lanthanum ruthenium aluminum oxide (La₂RuAlO₆) (I4/m) (biaxial ε∥ = -0.75%, (001) plane) was studied in PBEsol, where its net magnetic moment μ equals 0.10 μ_B/atom.
potassium lithium iron oxide (KLiFeO₂) (Cccm) was studied in r²SCAN, where its net magnetic moment μ equals 0.00 μ_B/atom.
TmFe2In (Fm-3m) was studied in r²SCAN, where its net magnetic moment μ equals 1.76 μ_B/atom.
Within r2SCAN+rVV10, Fe₇Co₄Ni₃ intermetallic (P4/mmm) is found to have a net magnetic moment μ of 2.17 μ_B/atom.
Within r²SCAN, ilmenite-type MnSnO3 (R-3) (+2.25% shear strain between [11-20] and [0001]) (remark: not the ground state) is found to have a net magnetic moment μ of 1.00 μ_B/atom.
Within PBE+D3(BJ), tungsten vanadium sulfide (WVS₄) (P6̄m2) is found to have a net magnetic moment μ of 0.13 μ_B/atom.
Within SCAN, Mn2Co3Ni3 (P4mm) is found to have a net magnetic moment μ of 1.79 μ_B/atom.
VTi₂S₂Se₄ (C2/m) was studied in PBE+D3(BJ), where its net magnetic moment μ equals 0.12 μ_B/atom.
Within PBEsol, NiFe intermetallic (R3̄m) (biaxial ε∥ = +1.5%, (0001) plane) is found to have a net magnetic moment μ of 1.57 μ_B/atom. As measured, unstrained Fe0.5Ni0.5 (alloy, Fm-3m) has a saturation moment per atom of 1.56 μB (single crystal, 300 K, disordered, volume magnetization).
neodymium vanadium chromium oxide (Nd₂VCrO₆) (P4/mmm) (at 8 GPa) was studied in r²SCAN, where its net magnetic moment μ equals 1.10 μ_B/atom.
Within PBE, Fe₃Pd intermetallic (Pm3̄m) (remark: not the ground state; doubtful: the cells may be in different spin or electronic states, so their differences needn't come from the stated change) is found to have a net magnetic moment μ of 1.69 μ_B/atom.
O3-type sodium chromium disulfide (biaxial ε∥ = -2%, (0001) plane) was studied in PBEsol, where its net magnetic moment μ equals 0.75 μ_B/atom.
MnTe (Fm-3m) (+1.5% biaxial strain in the (111) plane, other dimensions held) was studied in PBEsol (remark: not the ground state), where its net magnetic moment μ equals 2.16 μ_B/atom.
Within PBE, strontium ruthenium tin oxide (Sr₂RuSnO₆) (I4/m) (at 2.5 GPa) is found to have a net magnetic moment μ of 0.20 μ_B/atom.
Ni₂SeO (P4/mmm) (lattice fixed to that of Ni₂SO) was studied in PBE, where its net magnetic moment μ equals 0.00 μ_B/atom.
Within WC, tungsten vanadium oxide (WVO₄) (Cmmm) (+2.4% [100] uniaxial strain, lateral dimensions fixed) is found to have a net magnetic moment μ of 0.31 μ_B/atom.
calcium manganese antimonide (CaMnSb₂) (I4/mmm) was studied in PBE (remark: not the ground state), where its net magnetic moment μ equals 0.87 μ_B/atom.
Pr2Ta2O9 (C2/m) was studied in PBEsol, where its net magnetic moment μ equals 0.15 μ_B/atom.
Within rVV10, a sheet of CrPS4 (+1% biaxial strain in its plane) is found to have a net magnetic moment μ of 0.50 μ_B/atom.
Within PBEsol, CoNiCuAl intermetallic (P4mm) is found to have a net magnetic moment μ of 0.41 μ_B/atom.
NiCu intermetallic (P6̄m2) was studied in LDA, where its net magnetic moment μ equals 0.06 μ_B/atom.
neodymium iridium boride (NdIr₃B₂) (P6/mmm) (+1.2% uniaxial deformation along [112̄0]) was studied in LDA, where its net magnetic moment μ equals 0.55 μ_B/atom.
CsCl-type PtMn (at 10 GPa) was studied in PBEsol, where its net magnetic moment μ equals 2.19 μ_B/atom.
NbFeCo₃Cu₃ intermetallic (P4̄m2) was studied in BLYP, where its net magnetic moment μ equals 0.56 μ_B/atom.
Within rSCAN, iron cadmium oxide (Fe₅CdO₈) (F4̄3m) is found to have a net magnetic moment μ of 1.00 μ_B/atom.
Within r²SCAN, Co₂Ga₂SiO₈ (C2/m) is found to have a net magnetic moment μ of 0.00 μ_B/atom.
Within PBE+U, potassium manganese platinum fluoride (K₄MnPtF₁₂) (R3̄m) is found to have a net magnetic moment μ of 0.17 μ_B/atom.
A 2D sheet of CuCoSeTe (lattice fixed to that of FeCoSeTe) was studied in PW91, where its net magnetic moment μ equals 0.61 μ_B/atom.
Within PBE, sodium manganese dioxide (P1̄) is found to have a net magnetic moment μ of 0.00 μ_B/atom.
Li₂GeMn₃O₈ (Cmc2₁) was studied in r²SCAN, where its net magnetic moment μ equals 0.00 μ_B/atom.
Within PBEsol, TiCo2Ni (P4/mmm) (+0.8% biaxial strain in the (100) plane) is found to have a net magnetic moment μ of 0.42 μ_B/atom.
MnZnO2 (Pmc21) (-3% biaxial strain in the (001) plane) was studied in optB88-vdW, where its net magnetic moment μ equals 1.25 μ_B/atom.